Crystal  System  Theory  Remark  Stable charge across the gap of 4H-SiC [e]
O vacancy with added S near the interface of nitrided SiO2 on the polar faces of 4H-SiC  0.9 Å past interface 1 into nitrided amorphous SiO2 on the 4H-SiC(0001) Si face  HISS  one site in one model; shallow levels aren't counted  0.00